Formula	Case	Functional	Minimum Cu-N distance to the leaving ligand in the reactant [Å]	Upper end of the range of Cu–N distances to the leaving ligand in the optimized reactant structure [Å]	Cumulative Wiberg-Mayer bond order of the leaving ligand to the remaining fragment	net charge on the dissociating ligand in the undissociated reactant from Bader analysis [e]	Electronic bond dissociation energy without fragment relaxation [kJ/mol]
gas-phase reaction Cu(Me-amd) → Cu + Me-amd	Me-amd: N,N'-dimethylacetamidinato	PBE0-D3(BJ)	1.998	2.003	0.68	-0.57	265